r2SCAN on r2SCAN+rVV10 geometries predicts that an O atom (bonded to C and Ti) of intact adsorbed Ti(OMe)4 on surface-hydroxylated m-HfO₂(1̄11) (2.3 OH_t and 2.3 OH_br per nm²) (at a coverage of 0.76/nm²) (remark: a bond of the surface opens) has a Bader charge of O (ground state) of -1.14 e, a Bader charge of O (with the core hole, counting its charge) of -0.69 e and an adsorbate's gain of Bader electrons with the core hole (which overstates the charge transfer) of 0.26.